We ran r2SCAN+rVV10 on PaCa2Na3Te6 (C2/m, monoclinic) and found that its energy separation between the two highest valence bands is 0.00 eV.
We ran r²SCAN on L12 TaIr3 (Pm-3m) and found that its B0 is 351 GPa.